DFT results

Mg2Ni4Ga3 intermetallic [Cmce, No. 64] was studied in r²SCAN, where its computed band gap equals 0.00 eV.
Within HSE, Mg2PdF8 [C2/m] is found to have a computed band gap of 4.13 eV.
Within HSE, Ca3SbTe [Cmce, No. 64] is found to have a computed band gap of 0.55 eV.
Within r²SCAN, Heusler Co2HfAl is found to have a computed band gap of 0.00 eV.
C9H8AgN5O3S2 [P2_1, No. 4] was studied in r²SCAN+rVV10, where its computed band gap equals 2.82 eV.
NiP4 [C2/m] was studied in HSE, where its computed band gap equals 0.00 eV.
Cu3AsSe4 [P-43m, No. 215] was studied in HSE, where its computed band gap equals 0.00 eV. Experimentally, Cu3AsSe4 (I-42m) has a band gap of 0.88 eV (298 K).
Within HSE, Na2InUBr8 [P2/m] is found to have a computed band gap of 1.15 eV.